Computed values

PBEsol predicts that a sheet of Pb$_2$Sn$_2$SO$_3$ (remark: doubtful: it includes the strain energy of another functional's geometry) has a mixing energy relative to isostructural PbSnO$_2$ and PbSnS$_2$ sheets of 136.4 meV/atom.